DFT (PBEsol) run on tetragonal tungsten trisulfide (space group No. 129) (remark: without LO-TO splitting) finished: highest phonon wavenumber at q = 0 (without LO–TO splitting) = 537 cm⁻¹
PBEsol+D3(BJ) run on alpha-lithium gallate, ε_[11-20] = +2.4%, uniaxial finished: electron band mass = 0.39 m₀
DFT (PBE) run on matlockite-type BaFCl, (001)-plane biaxial strain: +2.4% finished: low-frequency dielectric constant = 11
PET-OMAD-S (machine-learned potential) run on C40 chromium disilicide, at a pressure of 3 GPa finished: wavenumber of the lowest-lying optical phonon at the Brillouin zone centre (negative if imaginary) = 193.8 cm⁻¹
DFT-LDA run on monoclinic SnSiO4 (space group No. 5) finished: formation energy = -2.2 eV per atom
Stillinger-Weber (force field) run on CdZn3S3Se (space group Cm), -0.8% biaxial strain in the (001) plane finished: E(ε) − E(0) = 1.162 meV per atom, direction-averaged in-plane stress σip (positive for tension) = -1.085 GPa
optB88-vdW run on Ta2WSi6 (space group C222) finished: electronic density of states near the Fermi level (within about 0.2 eV) = 0.285 states/eV per atom
DFT (PBEsol) run on tetragonal Fe2CoPd (space group No. 123), ε_[001] = -1.2%, uniaxial finished: unit cell dimension a = 2.707 Å, c-axis length = 6.588 Å, ρ_calc = 9.532 g/cm³, average nearest-neighbor distance ⟨dNN⟩ = 2.472 Å, shortest Fe–neighbor distance in the first coordination shell = 2.416 Å, longest Fe–X distance (X = first-shell neighbor) = 2.950 Å